First-principles data

tetragonal Al2SbAs (P-4m2), Co_i defect, alloy with an ordered atomic arrangement
functional: DD-RSH-CAM
remark: a lower state may be missing; spin-orbit coupling matters here, and is left out; less sure for a partly filled d or f shell; a charge may not be stable; this method missed its lab check
(2+/+) thermodynamic transition level above the valence band edge: 0.28 eV
(2+/+) thermodynamic transition level below the conduction band edge: 1.15 eV

amorphous In2O3 (a-In2O3), O atom (neighbours In at 2.07 Å (which has 5 O), In at 2.12 Å (6 O), In at 2.15 Å (6 O); 2.21 Å from the defect) at an O vacancy (charge +2; the missing O was bonded to 3 In; nearest metals In at 2.0 Å, In at 2.1 Å, In at 2.2 Å, In at 3.4 Å and In at 3.6 Å)
functional: r2SCAN with a full core hole
remark: such values missed their lab check; a learned potential made the glass
defect-induced shift of the same atom's O K-edge onset: -0.11 eV
O K-edge XAS spectral centroid relative to that of the same atom in the absence of the defect: -0.17 eV

a shorted capacitor of polar (Pca21) HfO2 (001) between Ti-ended TiN(111) electrodes, 8 cation planes thick, rock-salt TiN strained to fit the film, abrupt single-domain model, polarization counted from cubic fluorite, with 1/2 O removed for each outermost cation at its top interface, polarized toward the top interface
functional: PBEsol on r2SCAN+rVV10 geometries
remark: the same calculation in HSE06 missed its lab check; electrons in the film probably pin an interface's barrier
electron Schottky barrier height with polarization pointing away from the interface: 0.84 eV
electron Schottky barrier height with polarization pointing toward the interface: 0.35 eV
hole Schottky barrier height with polarization pointing away from the interface: 3.50 eV
hole Schottky barrier height with polarization pointing toward the interface: 3.99 eV

amorphous SiBCN with 8% H (modelled as Si28B24N54C8H10), reaction Si-N + HBr → Si-Br + H-N of one molecule with one Si-N bond, at one 1.66 Å bond picked as typical, with the attacked Si bonded to 3 N and 1 C, and the leaving N to 1 B and 1 Si at an angle of 144° to the bond, in the product
functional: r2SCAN+rVV10
remark: the glass is a bond-switching model; other bonds change too; the molecule splits at another bond first; the attacked bond doesn't fully break
QTAIM charge of the attacked Si center: 2.98 e
Bader charge on the leaving N atom: -1.97 e
net Bader charge on the reacting molecule's Br: -0.59 e
partial charge (Bader) on the transferred H: 0.44 e